## CaBi [P63/mmc], +1.6% biaxial strain in the (0001) plane
PET-OMat-S (machine-learned potential) results
remark: without LO-TO splitting
maximum zone-center phonon frequency (no LO-TO splitting): 172 1/cm

## LaSc2NO2 [P-3m1]
DFT (r2SCAN) results
enthalpy of formation: -2.85 eV per atom

## germylrubidium (RbGeH3) [R3m]
DFT-PBEsol results
V/N: 16.9 Å3/atom

## GeGa2O4 [Ama2], -1% biaxial strain in the (010) plane
DFT-PBEsol results
strain energy: 1.220 meV/atom
average in-plane normal stress (+ tensile, − compressive): -1.349 GPa

## MoNi2Ga [P4/mmm]
hybrid DFT (HSE06) results
enthalpy of formation: -0.14 eV per atom

## ferroelectric LN, -1.2% uniaxial strain along [0001]
PBEsol+DMFT results
highest long-lived on-site d-electron moment in the paramagnetic (PM) phase: 0.026 μB
max. instantaneous d moment: 1.359 μB

## rutile MoO2 [P42/mnm]
hybrid DFT (HSE06) results
lowest optical phonon frequency at Γ (imaginary shown as negative): 172.0 1/cm

## RbKZnSn [P21/m], +2.4% biaxial strain in the (001) plane
DFT (r2SCAN) results
remark: without LO-TO splitting
maximum zone-center phonon frequency (no LO-TO splitting): 236 1/cm

## ScNbGe [P4/nmm]
hybrid DFT (HSE06) results
DOS within ~0.2 eV of E_F: 0.772 states/eV per atom

## La6Al2O [Fm-3m]
r2SCAN+SOC results
V/N: 28.8 Å3/atom

## SrNiZnGa [R3m]
DFT-PBEsol results
single-crystal elastic constant C13: 21.07 GPa
single-crystal elastic constant C33: 90.47 GPa
single-crystal elastic constant C44: 11.73 GPa
Voigt-Reuss-Hill Poisson ratio ν_VRH: 0.314
polycrystalline longitudinal elastic wave velocity v_l: 4.066 km/s
polycrystalline shear wave velocity: 2.118 km/s

## Ti3MoCuNi [I4/mmm], -1% biaxial strain in the (110) plane
DFT (r2SCAN) results
ε_⊥ (normal to the (110) plane): 1.183 %

## CaYRu2Si2 [P4mm]
BEEF-vdW results
calculated band-gap energy: 0.00 eV

## BeCu2SiTe4 [I-42m]
DFT (r2SCAN) results
length of lattice vector a: 5.810 Å
lattice constant c: 11.90 Å
volumetric mass density: 5.578 g/cm3
average nearest-neighbor distance: 2.515 Å

## Ti2InN [P63/mmc]
MACE-MPA-0 (machine-learned potential) results
lowest optical phonon frequency at Γ (imaginary shown as negative): 63.85 1/cm

## CaYNi2As2 [P-3m1]
PBEsol+DMFT results
calculated band-gap energy: 0.00 eV